Relaxed structures from a DFT study of O on C's site next to S on C's site in SiC (P63mc); 4H polytype, on the hexagonal site of C and the hexagonal site of C

They can include metastable forms, forms that only their symmetry keeps from distorting, and reference structures, such as a clean host or a free molecule. Many lattices were held, and may come from another functional. Learned potentials proposed many of the starting structures, and made any amorphous part.

A supercell with the defect (78 C, 1 O, 1 S and 80 Si atoms, charge +1, net moment 1 μB), relaxed in HSE06:
160
Lattice="-6.1558 10.6622 0 7.6948 -2.6655 -10.0772 -12.3116 -5.3311 0" pbc="T T T"
Si -3.085 -5.34 -10.063
Si -4.608 -2.666 -10.075
Si -1.545 -2.67 -10.075
Si -9.23 0.005 -10.073
Si -6.152 0.002 -10.075
Si -3.075 0 -10.072
Si 0.007 -0.006 -10.062
Si -1.526 2.669 -10.071
Si 1.554 2.667 -10.064
C -3.099 -5.359 -8.15
C -6.21 -5.312 -8.217
C -7.706 -2.655 -8.19
C -4.618 -2.679 -8.182
C -1.556 -2.685 -8.179
C 1.53 -2.668 -8.19
C 4.59 -2.651 -8.215
C -9.235 0.013 -8.18
C -6.151 -0.004 -8.189
C -3.086 -0.01 -8.185
C -0.012 -0.007 -8.177
C 3.049 0.006 -8.198
C -10.77 2.669 -8.226
C -7.685 2.668 -8.193
C -4.612 2.663 -8.189
C -1.54 2.663 -8.183
C 1.537 2.669 -8.177
C -6.153 5.326 -8.198
C -3.075 5.332 -8.188
C -0.003 5.311 -8.208
Si -0.006 7.102 -7.824
Si -4.693 -6.227 -7.701
Si -0.01 -3.565 -7.562
Si -6.179 -3.543 -7.578
Si -7.697 -0.881 -7.566
Si -4.623 -0.904 -7.556
Si -1.553 -0.905 -7.555
Si 1.52 -0.892 -7.562
Si 4.567 -0.873 -7.585
Si -9.232 1.797 -7.562
Si -6.147 1.769 -7.563
Si -3.08 1.765 -7.56
Si -0.005 1.772 -7.556
Si 3.071 1.78 -7.565
Si -4.614 4.438 -7.561
Si -1.544 4.432 -7.569
Si 1.543 4.448 -7.563
Si -3.096 7.107 -7.57
Si -3.09 -3.59 -7.534
Si -7.682 4.434 -7.544
O -11.341 4.319 -5.959
C -7.812 -6.198 -5.676
C -6.178 -3.568 -5.682
C -9.248 -3.548 -5.667
C -10.761 -0.898 -5.661
C -7.708 -0.873 -5.668
C -4.621 -0.936 -5.661
C -1.565 -0.927 -5.659
C 1.498 -0.891 -5.664
C -6.114 1.747 -5.666
C -3.078 1.747 -5.664
C -9.196 1.835 -5.676
C -0.009 1.766 -5.66
C -7.546 4.423 -5.663
C -4.57 4.431 -5.664
C -1.547 4.413 -5.664
C -6.165 7.097 -5.664
C -3.121 7.1 -5.665
C -3.104 -3.675 -5.63
S -12.254 1.821 -5.641
Si -6.313 -5.303 -5.08
Si -4.617 -2.716 -5.032
Si -1.56 -2.712 -5.03
Si -7.715 -2.649 -5.044
Si -9.237 0.041 -5.036
Si -6.147 -0.021 -5.041
Si -3.093 -0.029 -5.041
Si -0.033 -0.015 -5.04
Si 2.998 0.028 -5.037
Si -1.553 2.627 -5.037
Si 1.538 2.649 -5.038
Si -7.609 2.66 -5.039
Si -4.596 2.654 -5.04
Si -0.003 5.111 -4.958
Si -6.084 5.333 -5.032
Si -3.068 5.322 -5.029
Si -4.662 8.002 -5.037
Si -1.762 8.105 -4.955
Si -10.294 3.163 -4.93
Si -9.045 5.201 -4.888
C -9.239 -5.325 -3.152
C -7.696 -2.658 -3.157
C -9.231 0.016 -3.152
C -6.155 -0.004 -3.153
C -3.083 -0.007 -3.153
C -0.002 0.005 -3.15
C -4.609 2.665 -3.153
C -12.285 5.323 -3.21
C -10.772 -2.66 -3.15
C -4.617 -2.673 -3.15
C -12.307 -0.004 -3.125
C -13.864 2.679 -3.121
C -10.745 2.73 -3.144
C -7.677 2.672 -3.142
C -1.538 2.666 -3.15
C -6.128 5.338 -3.14
C -3.068 5.335 -3.147
C -7.686 7.998 -3.143
C -4.615 8.001 -3.149
C -9.161 5.366 -3.034
Si -10.773 -4.434 -2.518
Si -7.691 -4.434 -2.537
Si -12.309 -1.794 -2.492
Si -9.234 -1.768 -2.516
Si -6.152 -1.776 -2.521
Si -3.075 -1.781 -2.525
Si -13.856 0.887 -2.504
Si -10.756 0.918 -2.537
Si -7.684 0.894 -2.514
Si -4.619 0.888 -2.527
Si -1.545 0.886 -2.528
Si -15.411 3.571 -2.49
Si -12.299 3.571 -2.52
Si -9.19 3.581 -2.453
Si -6.138 3.561 -2.511
Si -3.078 3.555 -2.519
Si -10.742 6.225 -2.518
Si -7.645 6.244 -2.473
Si -4.604 6.226 -2.508
Si -6.153 8.892 -2.523
C -10.76 -4.44 -0.631
C -12.312 -1.78 -0.61
C -9.235 -1.78 -0.62
C -6.15 -1.777 -0.627
C -13.844 0.89 -0.618
C -10.77 0.897 -0.636
C -7.696 0.887 -0.617
C -4.625 0.895 -0.633
C -1.546 0.894 -0.637
C -15.387 3.56 -0.611
C -12.305 3.559 -0.63
C -9.219 3.552 -0.584
C -6.156 3.56 -0.618
C -3.085 3.564 -0.631
C -13.836 6.218 -0.642
C -10.767 6.216 -0.623
C -7.667 6.223 -0.595
C -4.609 6.228 -0.617
C -9.231 8.883 -0.629
C -6.146 8.888 -0.631
Si -7.689 -2.666 -0.009
Si -6.159 -0.001 -0.005
Si -3.09 0.005 -0.039
Si 0.002 0.013 -0.04
Si -4.625 2.671 -0.009
Si -1.553 2.668 -0.022
Si -15.378 5.337 -0.003
Si -12.305 5.332 0
Si -3.081 5.336 0
Si -10.77 7.994 -0.006
Si -7.687 7.994 -0.022
